| Compound | Symmetry | Theory | Result |
|---|---|---|---|
| V(SO4)2Cl | C2/m | r2SCAN+rVV10 | hole mass within layers 4.8 m_e; hole density of states mass 9.6 m_e; effective density of valence states at 300 K 7.5e+20 per cm³; distance to the next valence band of its spin 0.16 eV; distance to the valence top of the other spin 0.11 eV |
| Sr₃Ag₂Sn₇ | P2/m | DFT-r2SCAN | unscreened plasma energy of free electrons 3.49 eV; least unscreened plasma energy over polarisations 2.20 eV; lowest plasmon 11.98 eV; plasmonic quality −ε1/ε2 at 633 nm 0.48; sunlight absorbed by an opaque piece 34 %; daylight through a 10 nm film 28 % |
| TlS₂O₆F₂ | P-3 | r2SCAN+rVV10 | calculated band gap 0.55 eV |
| Ta5Ru6Pd | Immm | DFT-r2SCAN | mean interband ε2 from 800 to 2500 nm 32 |
| Ba4Nb2TcO12 | R3m | DFT-r2SCAN | electrons per atom (filled shells, O 2p) 5.0; band centre from the valence band top (filled shells, O 2p) -3.46 eV |
| C₆H₂Cl₃I | P2₁/c | r2SCAN+rVV10 | nearest neighbours (C–H) 1.08 Å; nearest neighbours (C–C) 1.38 Å; nearest neighbours (C–Cl) 1.72 Å; nearest neighbours (C–I) 2.08 Å |
| ZrNi₉Sb₂ | P4/mmm | DFT-r2SCAN | unscreened plasma energy of free electrons 2.72 eV; least unscreened plasma energy over polarisations 1.41 eV; lowest plasmon 16.22 eV; plasmonic quality −ε1/ε2 at 633 nm 0.36; sunlight absorbed by an opaque piece 40 %; daylight through a 10 nm film 25 % |
| TlTaSi₃O₉ | P-6c2 | DFT-HSE06 | calculated band gap 5.69 eV |
| CsErZnTe3 | Cmcm | r2SCAN+rVV10 | formation energy -1.30 eV per atom |
| V₂RuGa | Immm | DFT-r2SCAN | resistivity times mean free path along worst axis 31.9 ×10⁻¹⁶ Ω m² |
| CaLaAg4 | Imm2 | DFT-r2SCAN | field gradient Vzz (Ca) -0.28 ×10²¹ V/m²; field gradient's asymmetry (Ca) 0.03; quadrupole coupling size (Ca) 0.275 MHz; highest NQR line (Ca) 0.059 MHz; field gradient Vzz (La) -3.39 ×10²¹ V/m²; field gradient's asymmetry (La) 0.33 |
| C₆H₈N₂O₄S | P2₁/m | DFT-HSE06 | calculated least direct gap 4.66 eV; calculated band gap with spin-orbit coupling 4.61 eV |
| Sc₃I₇Br | P3m1 | r2SCAN+rVV10 | field gradient Vzz (Sc) 1.55 ×10²¹ V/m²; field gradient's asymmetry (Sc) 0.17; quadrupole coupling size (Sc) 8.24 MHz; highest NQR line (Sc) 1.76 MHz; field gradient Vzz (Br) -3.19 ×10²¹ V/m²; field gradient's asymmetry (Br) 0.00 |
| FeCoPt₂ | I4/mmm | DFT-r2SCAN | states at the Fermi level per eV per atom of its element (Fe 3d) 0.36; states at the Fermi level per eV per atom of its element (Co 3d) 0.59; states at the Fermi level per eV per atom of its element (Pt 5d) 0.20 |
| CuMg₂V₂O₈ | P2₁/c | DFT-r2SCAN | formation energy -2.45 eV per atom |
| Yb₂BeSi₃ | Fmmm | DFT-r2SCAN | states at the Fermi level per eV per atom of its element (Yb 5d) 0.45; states at the Fermi level per eV per atom of its element (Yb 4f) 0.81; states at the Fermi level per eV per atom of its element (Si 3p) 0.14 |